Simulation summary

Calculations on a neutral H interstitial in BaPt2As2 (I4/mmm) (25-atom cell, from the pure elements) with GGA-PBEsol yield a formation energy of -0.37 eV.
With r²SCAN, we obtain for a neutral F interstitial defect in H₂CuSeO₅ (P-1) (36-atom cell, chemical potentials of the pure elements) (remark: doubtful) a formation energy of -0.02 eV.
With PET-OMAD-S (machine-learned potential), we obtain for a neutral Hf vacancy in Hf2AlN (R-3m) (28-atom cell, from the pure elements) a formation energy of 2.63 eV.
With LDA, we obtain for a neutral H interstitial defect in ZnZr₆Sb₂ (P31m) (27-atom cell, chemical potentials of the pure elements) (remark: doubtful: it includes the strain energy of another functional's geometry) a formation energy of -1.15 eV.
With r²SCAN, we obtain for neutral Co on the Mn site in Al₄Co₂Mn (R-3m) (42-atom cell, chemical potentials of the pure elements) a formation energy of 0.18 eV.
With GGA-PBEsol, we obtain for a neutral Al-on-Mn antisite (next to 8 Al and 6 Mn) in Mn3FeAl4 (P4/mmm) (32-atom cell, from the pure elements) a formation energy of 0.69 eV.
Calculations on a neutral C interstitial defect in NiMoB₂ (P2₁/m) (32-atom cell, chemical potentials of the pure elements) with HSE (remark: doubtful: it includes the strain energy of another functional's geometry) yield a formation energy of 3.41 eV.
With GGA-PBEsol, we obtain for neutral Ti on the As site in TiBaAs₂O₈ (P-3) (36-atom cell, chemical potentials of the pure elements) (remark: doubtful: the cell isn't fully relaxed) a formation energy of -2.82 eV.
Calculations on neutral Mg on the Sb site (8-fold site) in LaMgSb₂ (P4/nmm) (32-atom cell, chemical potentials of the pure elements) with PET-OMat-S (machine-learned potential) yield a formation energy of 1.05 eV.
Calculations on a neutral Cd vacancy (site 3 of 4) in Cd4ZnSe2Te3 (Imm2) (30-atom cell, from the pure elements) with r²SCAN yield a formation energy of 2.87 eV.
Calculations on a neutral Te-on-Ge antisite (site 2 of 3) in Sn2Ge3SeTe4 (Cm) (30-atom cell, from the pure elements) with LDA (remark: doubtful: it includes the strain energy of another functional's geometry) yield a formation energy of 1.18 eV.
With GGA-PBEsol, we obtain for a neutral In-site vacancy (6-fold site) in In₃Zn₂La₂ (P2₁/m) (28-atom cell, chemical potentials of the pure elements) a formation energy of 1.96 eV.
Calculations on neutral Ni on the Cu site in Cu₄NiZr (F-43m) (24-atom cell, chemical potentials of the pure elements) with SevenNet-0 (machine-learned potential) yield a formation energy of -0.39 eV.
With vdW-DF-cx, we obtain for a neutral Li interstitial in Pm2O3 (P-3m1) (30-atom cell, Pm-rich) (remark: doubtful: it includes the strain energy of another functional's geometry) a formation energy of 1.73 eV.
Calculations on neutral Bi on the S site in BiKSTe (R3m) (28-atom cell, chemical potentials of the pure elements) with LDA (remark: doubtful: it includes the strain energy of another functional's geometry) yield a formation energy of 2.41 eV.
Calculations on a neutral Sc-site vacancy (site 2 of 3) in InSc₂N₃ (P4/mmm) (48-atom cell, chemical potentials of the pure elements) with HSE (remark: doubtful: it includes the strain energy of another functional's geometry) yield a formation energy of 11.18 eV.
With PET-MAD-S 1.6 (machine-learned potential), we obtain for a neutral Ti-site vacancy (site 2 of 4) in Zn₂NbTi₉ (P4/mmm) (24-atom cell, chemical potentials of the pure elements) a formation energy of 1.77 eV.
With PET-OMat-S (machine-learned potential), we obtain for a neutral Pd-site vacancy in InPd₂Er (Fm-3m) (32-atom cell, chemical potentials of the pure elements) a formation energy of 1.23 eV.
Calculations on neutral Ni on the Cd site in CdNiLa₂Sb₄ (P-4m2) (32-atom cell, chemical potentials of the pure elements) with GGA-PBEsol yield a formation energy of -0.22 eV.
Calculations on a neutral Pt-site vacancy in Pd₃PtSr₂ (R-3m) (24-atom cell, chemical potentials of the pure elements) with r2SCAN+D3(BJ)-ATM yield a formation energy of 2.47 eV.
Calculations on a neutral V vacancy in V2Ir3Zn (P4/mmm) (24-atom cell, from the pure elements) with PET-OMAD-S (machine-learned potential) yield a formation energy of 2.65 eV.
With r²SCAN, we obtain for a neutral La-site vacancy (next to 1 Ir, 2 Pd and 3 Te) in PdIrLa₄Te₂ (P2/m) (32-atom cell, chemical potentials of the pure elements) a formation energy of 3.32 eV.
With PET-MAD-S 1.6 (machine-learned potential), we obtain for a neutral Al interstitial in Al3N2As (P3m1) (48-atom cell, from the pure elements) a formation energy of 3.16 eV.
With LDA, we obtain for a neutral Sn vacancy in CuAuSn (F-43m) (24-atom cell, from the pure elements) (remark: doubtful: it includes the strain energy of another functional's geometry) a formation energy of 2.36 eV.